We ran LC-ωPBE-D3(BJ)/SMD//B3LYP-D4 with no outer waters on the aqueous equilibrium [Al(C2O4)2(H2O)2]⁻ + C2O4²⁻ ⇌ [Al(C2O4)3]³⁻ + 2 H2O (ligand, in any protonation state: oxalate) (remark: the same calculation in ωB97M-V/SMD missed its lab check; the method's mean absolute error on like measurements is 8.8 log units) and found that its log10 of the binding constant at 25 °C is 15.7.

We ran PBEsol on r2SCAN geometries on the (112) antiphase boundary in BN (F-43m, No. 216) (mean of two inequivalent boundaries) (remark: not checked against measurements; the two boundaries charge each other, so it depends on their spacing) and found that its fault energy is 7387 mJ/m².

We ran r2SCAN+rVV10//rev-vdW-DF2 on the ruthenium (10-15) surface with adsorbed C6H6 (1.69 nm² cell) (remark: not checked against measurements; a forced packing, past saturation) and found that its mean adsorption energy per adsorbate (negative if bound) (3.0 per nm²) is -1.95 eV.

We ran scalar-relativistic LDA on an isolated I⁰–Ta⁰ atom pair (lowest electronic state found, relative to the separate atoms) (remark: not checked against measurements; lacks spin-orbit coupling, which matters here) and found that its interaction energy (1.8 Å apart) is 7.536 eV, its interaction energy (2 Å apart) is 0.417 eV, its interaction energy (2.2 Å apart) is -2.582 eV and its interaction energy (2.4 Å apart) is -3.667 eV.